DFT results

Q: What does HSE06 (relaxed in HSE06) + transition-state theory with r2SCAN prefactors give for interstitial H in amorphous InGaZnO4 of low density (5.53 g/cm³) (168-atom sample no. 4) (remark: a learned potential made the glass; the activation energy is too high, to judge by measurements; corrected for the glass's own relaxation)?
A: The activation energy of the defect diffusion coefficient, charge +1, 100–400 °C is 1.23 eV and the lg(D_0 / cm² s⁻¹), charge state +1, Arrhenius fit over 100–400 °C is -2.0.